Computed values

At the PBEsol level, the (010) surface of ZnSc11N12 in Cmmm shows a surface energy of 1.27 J/m2.
At the r²SCAN+U+rVV10 level, Va_O⁰ in orthorhombic CoSc₂HfO₆ in No. 73 (O-rich) shows a formation energy of 6.60 eV.